Simulation summary

Compound & Space group & Case & Theory & Remark & Result \\
\hline
crystalline InGaZnO$_4$ (R3m) at a substitutional P doping level of 1.4×10²¹/cm³ (Zn-site fraction 11.1%) & - & gallium and zinc occupying different crystal layers, neutral dopant superlattice, r2SCAN cell parameters of the undoped host, site symmetry m (C$_s$), SOC excluded & TASK on r²SCAN geometries & not checked against measurements; the host is distorted throughout the cell; another form is close in energy, and other methods may prefer it; the valence band edge is ill-defined & calculated centroid of the second-lowest in-gap impurity band, measured from the valence band maximum 1.36 eV; calculated E$_{min}$ − E$_{VBM}$ of the second-lowest impurity band in the gap 1.20 eV; calculated upper edge of the second-lowest in-gap impurity band relative to the VBM 1.41 eV; band filling of the second-lowest impurity band inside the gap 100 %; fraction of the second-lowest impurity band in the gap localized on P 32 %; share on P's neighbours of the second-lowest impurity band in the gap 50 % \\
C_O with added F near the a-HfO$_2$/a-InGaZnO$_4$ interface & - & within non-crystalline InGaZnO$_4$, 6.1 Å from interface no. 1 & HISS & one site in one model; one charge is only metastable; includes a wider rearrangement of the stack; an unsure charge correction; the same calculation in HSE06 missed its lab check & ε(+5/+4) − E$_{VBM}$, a-InGaZnO$_4$ 8.51 eV; ε(+5/+3) − E$_{VBM}$, a-InGaZnO$_4$ 4.86 eV \\
W(110) + 3.5 S/nm² (adsorbed on the bare surface) & - & reaction 1/2 S2(g) → S(surface), periodic surface cell, 0.85 nm² in area & rev-vdW-DF2//r²SCAN+rVV10 & r2SCAN+rVV10 missed its lab check & ΔE$_r$ averaged over coverage from 0 to this value -3.93 eV; mean reaction energy between 1.2 nm⁻² and this coverage -4.00 eV \\
excess carbon atom in a-Al$_{60}$Ti$_{40}$ & - & averaged over structural models, ZPE neglected & PBEsol on rescaled r²SCAN geometries & not checked against measurements; for H in metallic glasses such barriers are mostly above the measured ones; a learned potential made the glass & apparent activation energy of permeation per atom, diamond reference 0.92 eV; diffusion activation energy E$_D$ 2.04 eV \\
interstitial H atom near the interface of Al$_2$O$_3$ with In$_{0.5}$Ga$_{0.5}$As(110) & - & 8.0 Å into the In0.5Ga0.5As from interface 2, the lower (110) face of In0.5Ga0.5As against Al2O3, bonded to 1 As at charge +1, bonded to 1 Ga at charge -1, Fermi level at the VBM of In0.5Ga0.5As, against H2 molecules & r2SCAN & one site in one model; not checked against measurements & defect formation energy in charge state +1 0.85 eV; defect formation energy in charge state 0 1.64 eV; defect formation energy in charge state -1 1.83 eV \\
InAl$_3$P$_4$ & P$\bar{4}$3m & Pt interstitial, atomically ordered alloy & HSE06 & a lower state may be missing; this method missed its lab check & q$_{min}$ (lowest stable charge state) 0.00 e \\
Si₂O≡Si• defect at the SiO$_2$/Si$_{0.75}$Ge$_{0.25}$(001) interface, Si$_{0.75}$Ge$_{0.25}$ pseudomorphic to Si & - & 0.7 Å into the Si0.75Ge0.25 from interface 2, total charge 0, reaction: Si• + H2 → Si-H + H & r²SCAN+rVV10 & one path at one site in one model; the same calculation in HSE06 missed its lab check & ΔE(∞), reactants and products each at infinite separation 1.27 eV \\
MgAl2O4 spinel & Fd-3m & Br on O's site & G0W0@r²SCAN + r²SCAN relaxation energies & the carriers may be the host's own; a charge may not be stable; the host's gap may be too narrow; not converged with the cell's size; not checked against measurements & ε(+2/+1) − E$_v$ 0.35 eV \\
gaseous ZrCl2(OH)2 & - & name: dichlorodihydroxozirconium & binary-encounter-Bethe (BEB) theory on G0W0 levels//ωB97X-D3(BJ) & not checked against measurements & electron-impact TICS at 100 eV 14.8 Å²; electron-impact TICS at 200 eV 11.9 Å²; electron-impact TICS at 500 eV 7.07 Å²; electron-impact TICS at 1000 eV 4.30 Å² \\
amorphous SiO2 with 4.1 OH per nm² & - & Cl atom (in Cl2Mo; bonded to Mo; Cl-Mo 2.27 Å) of the adsorbed product of the step O-H* + (O)2MoCl3* → (O)3MoCl2* + HCl (earlier: MoCl5 binds at O-H and loses Cl as HCl, then the grafted group loses Cl as HCl to another O-H), coverage 0.69 per nm² & HSE06 ΔSCF on r²SCAN+rVV10 geometries & its lab check passed, but had no case like this; one small patch, and a learned potential made the glass; the surface is metastable, as it has a lower form; the product may have lower forms & E$_B$(Cl 2p3/2) (adsorbate-free surface E$_{vac}$ = 0, calibrated to one experimental line) 204.88 eV \\
non-crystalline Ga-Zn oxide of metal composition Ga:Zn = 2:1 & - & Zn atom (bonded to 5 O; to 4 O without the defect; 2.69 Å from the defect) at an O vacancy holding one H (charge -1; as H on metal; the missing O was bonded to 3 Ga; nearest metals Ga at 1.5 Å, Ga at 2.0 Å, Zn at 2.7 Å, Ga at 2.8 Å and Zn at 3.4 Å) & HSE06 on r²SCAN geometries & such values missed their lab check; a learned potential made the glass; metals trap two of the electrons & C_Q(⁶⁷Zn) -10.8 MHz \\
Mo atom inserted into amorphous Ta$_3$N$_5$ & - & midgap Fermi level & PBEsol on r²SCAN geometries & not checked against measurements; a learned potential made the glass & q of the most stable charge state 6 e \\